First-principles data

Si-rich a-SiN:H (13% H) containing one added K atom, charge state q = +1, lowest-energy site per supercell, averaged over supercells by DFT (r2SCAN) (remark: this method missed its lab check; the glass is a bond-switching model) → dNN of K 2.44 Å